{"compound": "alpha-BeSO4", "system": "neutral Vac_{Be} defect, 30-atom supercell, referenced to the pure elements", "method": "SevenNet-l3i5 (machine-learned potential)", "formation energy [eV]": 9.23}
{"compound": "TaPO5", "system": "(100)-cut slab, with a thickness of about 10 Å, orientation given in the ordered crystal's own axes", "method": "GGA-PBEsol", "ionization potential [eV]": 7.55}